First-principles data

According to r²SCAN, HfV2TiSi4 (space group #160) has an E_f of -0.33 eV/atom.

At the PET-OMAD-S (machine-learned potential) level, Si8C7Ge (space group #6) (+2.4% [001] uniaxial strain) shows a strain energy of 7.739 meV atom⁻¹ and a uniaxial stress (tension positive) of 8.812 GPa.

At the PBE+U level, BaV2Ga2O7 (space group #1) shows a highest spin moment of any atom of 1.880 μ_B.

At the GGA-PBEsol level, Cu2S (space group #166) shows a frequency of the lowest Γ-point optical mode (negative values denote imaginary frequencies) of -45.47 1/cm.

According to PBE+U, Gd2V2MoCr4 (space group #14) has a length of lattice vector a of 6.795 Å, a b-axis length of 7.116 Å, a c-axis lattice parameter of 6.915 Å and a lattice parameter β (conventional cell) of 109.4 degrees.

According to MACE-MPA-0 (machine-learned potential), HfNbN2 (space group Pmmn) has a frequency of the lowest Γ-point optical mode (negative values denote imaginary frequencies) of 125.3 1/cm.

According to GGA-PBEsol, Bi2FeAlO6 (space group #12) has an average DOS within approximately ±0.2 eV of the Fermi level of 0.292 states/eV per atom and a near-EF spin polarization of -60.40 %.

At the PBE0 level, a sheet of GeBiInTe4 (+1% biaxial strain in its plane) shows a computed band gap Eg of 1.44 eV.

According to GW (G₀W₀@PBEsol), ScGe2SbSe5 (space group #156) has a computed minimum direct energy gap of 0.914 eV.

According to GGA-PBEsol, MgSnCSe (space group #160) (-1.6% [11-20] uniaxial strain) has a strain energy of 1.204 meV atom⁻¹ and a uniaxial stress (tension positive) of -1.110 GPa.

At the r²SCAN level, Ni3Cu4 (space group I4/mmm) (at 8 GPa) shows an average DOS within approximately ±0.2 eV of the Fermi level of 0.733 states/eV per atom, a near-EF spin polarization of -40.89 % and a highest spin moment of any atom of 0.537 μ_B.

At the HSE level, ReSTe (space group #216) shows a computed minimum direct energy gap of 1.124 eV.